{"compound": "Ruddlesden-Popper-type Sr2TiO4 in which Sr is partly replaced by La and Na (2 and 2, respectively, per 4 formula units)", "system": "lowest arrangement found, stress-free, space group Cmm2, the ideal Ruddlesden-Popper cell's axes a ≤ b", "method": "r²SCAN+rVV10", "remark": "not checked against measurements", "unit-cell edge length a [Å]": 3.841, "unit-cell edge length b [Å]": 3.842, "lattice parameter c [Å]": 12.551, "unit-cell volume per formula unit (V/Z) [Å^3]": 92.59, "mean angle subtended at a shared anion by adjacent octahedral cations [deg]": 168.1}
{"compound": "alpha-Al2O3", "space_group": "R-3c", "system": "N on O's site next to Si on Al's site, charge 0, C1 symmetry", "method": "RPBE at r²SCAN's lattice", "Si-N bond distance at the defect site [Å]": 1.724}
{"compound": "pristine Mo(110)", "system": "surface Mo atom (bonded to 10 Mo, and to Si of the adsorbate; 0.1 Å above the adsorbate-free surface's top heavy atom) beside the adsorbed product of the step SiH2* → SiH* + H* (earlier: SiH4 dissociates at its bond to H, then the fragment gives H to the face), coverage 0.89 per nm²", "method": "PBEsol ΔSCF on r²SCAN+rVV10 geometries", "remark": "its lab check passed, but had no case like this; the product may have lower forms", "E_B(Mo 3d5/2) (E_F = 0, calibrated to one experimental line) [eV]": 227.76, "molybdenum 3d5/2 core-electron binding energy shift (ΔCEBE) from the same level in the substrate [eV]": -0.14}
{"compound": "amorphous In-Ga oxide (In:Ga = 3:1)", "system": "O atom (bonded to 3 In; 3.13 Å from the defect) at an O vacancy holding one H (charge +1; as H on metal; the missing O was bonded to 2 In and 2 Ga; nearest metals Ga at 2.0 Å, In at 2.1 Å, Ga at 2.3 Å, In at 2.7 Å and Ga at 3.3 Å)", "method": "HSE06 on r²SCAN geometries", "remark": "such values missed their lab check; a learned potential made the glass", "C_Q (e²qQ/h) of ¹⁷O [MHz]": -3.66}
{"compound": "isolated Be⁰–I⁰ atom pair", "system": "lowest electronic state found, relative to the separate atoms", "method": "scalar-relativistic MP2", "remark": "not checked against measurements", "energy relative to the separated atoms at R = 0.45 Å [eV]": 651.3, "energy relative to the separated atoms at R = 0.5 Å [eV]": 495.2, "energy relative to the separated atoms at R = 0.6 Å [eV]": 292.9, "energy relative to the separated atoms at R = 0.7 Å [eV]": 178.5, "energy relative to the separated atoms at R = 0.8 Å [eV]": 113.3, "energy relative to the separated atoms at R = 0.9 Å [eV]": 74.78}
{"compound": "amorphous InGaZnO4 quenched at 270 K/ps", "system": "In atom (neighbours O at 2.01, 2.13, 2.15 and 2.20 Å; H at 1.88 Å; nearest metal Ga at 3.07 Å; 1.88 Å from the defect) at an O vacancy holding one H (charge -1; as H on metal; the missing O was bonded to 2 In and 1 Zn; nearest metals In at 1.9 Å, In at 2.0 Å, In at 2.6 Å, Ga at 3.2 Å and Ga at 3.3 Å)", "method": "LAK ΔSCF on r²SCAN geometries", "remark": "not checked against measurements; a learned potential made the glass; metals trap two of the electrons, and in HSE06 such forms are almost never as stable as charge +1; includes a lasting rearrangement of the glass; without the cell's charged background, about 0.2 eV higher per unit of positive charge", "In 3d core-level binding energy shift relative to the In average in the defect-free film [eV]": 0.04}
{"compound": "gaseous 1,3-diisopropyltriazene (Htriaz)", "system": "N atom (bonded to H, N and C), isolated molecule", "method": "r²SCAN+rVV10", "bond distance R(N–H) [Å]": 1.02, "N–N bond length [Å]": 1.34, "bond distance R(N–C) [Å]": 1.46}
{"compound": "gaseous TaF3(OtBu)", "system": "name: (tert-butoxo)trifluorotantalum", "method": "ωB97M-V//ωB97X-D3(BJ)", "remark": "not checked against measurements", "AIE [eV]": 6.34}
{"compound": "SiF2CH3* dissociation to SiFCH3* + F* on the NiSi(111) surface exposing both Ni and Si", "method": "harmonic transition-state theory on optB88-vdW//rev-vdW-DF2", "remark": "the same calculation in rev-vdW-DF2 missed its lab check on barriers", "log₁₀ of the forward rate constant k_f (s⁻¹) at 200 °C": 5.2, "log₁₀ of the forward rate constant k_f (s⁻¹) at 300 °C": 6.5, "log₁₀ of the forward rate constant k_f (s⁻¹) at 400 °C": 7.3, "log10 of the backward rate constant in site⁻¹ s⁻¹ at 300 °C and unit coverages": 4.3}
{"compound": "amorphous 4:2:3 indium-gallium-zinc oxide", "system": "In atom (neighbours O at 2.05, 2.07, 2.14, 2.17 and 2.32 Å; nearest metal Ga at 3.02 Å; 2.72 Å from the defect) at interstitial H (charge +1; as a hydroxyl; nearest metals Zn at 2.3 Å, Zn at 2.4 Å, In at 2.7 Å, In at 2.8 Å and Ga at 2.9 Å)", "method": "LAK on r²SCAN geometries", "remark": "such values missed their lab check, which had only other elements; a learned potential made the glass; the structure isn't a minimum in HSE06; includes a lasting rearrangement of the glass", "¹¹⁵In nuclear quadrupole coupling constant (C_Q) [MHz]": 189, "quadrupolar asymmetry parameter η_Q": 0.65}
{"compound": "one Pd adatom on free-standing monolayer h-BN with a four-atom hole (one N and its three neighbours) whose 6 rim atoms each carry one H", "method": "RPBE on r²SCAN+rVV10 geometries", "remark": "the same calculation in r2SCAN+rVV10 missed its lab check", "E_b at the lowest-energy site, relative to the free atom (positive = bound) [eV]": 0.51, "energy of the transition state for crossing the sheet, with the free atom as zero [eV]": 0.29, "lowest-energy-site energy with respect to an adatom on the pristine monolayer [eV]": -0.04, "energy at the top of the pass-through path measured from the adatom state on the pristine monolayer [eV]": 0.76}
{"compound": "the reaction Co(CH2CHCH)(CO)3* → Co(CO)3* + CH2CHCH* on Al/Co-terminated CoAl(110)", "method": "harmonic transition-state theory on rev-vdW-DF2", "remark": "this method missed its lab check on barriers; the program warned about an electronic state", "log₁₀ of the forward rate constant k_f (s⁻¹) at 200 °C": 12.2, "log₁₀ of the forward rate constant k_f (s⁻¹) at 300 °C": 12.3, "log₁₀ of the forward rate constant k_f (s⁻¹) at 400 °C": 12.3, "log10 of the backward rate constant in site⁻¹ s⁻¹ at 300 °C and unit coverages": 11.8}
{"compound": "one-monolayer-thick SnS nanosheet adopting the SnS structure type", "system": "at -1% biaxial strain, in a form with no polar shift, on the polar form's lattice", "method": "LDA", "remark": "not checked against measurements; it has no polar well", "energy relative to the polar phase [meV per 4-atom cell]": 0.03}
{"compound": "the reaction Ir(EtCp)(CO)2(g) → Ir(s) + 19/20 cyclo[C(CHCH3)CHCHCHCH](g) + 2 CO(g) + 7/20 CH4(g)", "method": "r²SCAN+rVV10//rev-vdW-DF2", "remark": "this method missed its lab check, putting depositions too far uphill", "reaction energy from total electronic energies [eV]": 2.16, "thermodynamic driving force as ΔG of reaction at 200 °C, each gas at 1 bar [eV]": 0.30, "thermodynamic driving force as ΔG of reaction at 300 °C, each gas at 1 bar [eV]": -0.04, "thermodynamic driving force as ΔG of reaction at 400 °C, each gas at 1 bar [eV]": -0.38}
{"compound": "F in place of O at the 180° domain wall on (100) in polar orthorhombic (Pca21) HfO2", "system": "with the tetragonal pattern reversed and the polar layers in register, charge +1, defect at (0.25, 0.75, 0.25) of the non-polar parent's cell, 3-fold O site, one defect per 51 Å² of wall, wall moving with oxygen crossing the cation plane", "method": "r²SCAN+rVV10", "remark": "not checked against measurements", "intrinsic domain-wall motion barrier (no defect) for the same wall area [eV]": 0.097}
{"compound": "amorphous In-Zn mixed oxide with a molar In-to-Zn ratio of 1:2", "system": "O atom (bonded to 1 In and 3 Zn; 3.01 Å from the defect) at interstitial H (charge -1; as H on metal; nearest metals Zn at 1.5 Å, In at 2.2 Å, Zn at 2.5 Å, In at 2.6 Å and Zn at 2.8 Å)", "method": "HSE06 on r²SCAN geometries", "remark": "such values missed their lab check; a learned potential made the glass; usually not the lowest form at this charge; includes a lasting rearrangement of the glass", "C_Q (e²qQ/h) of ¹⁷O [MHz]": 4.49}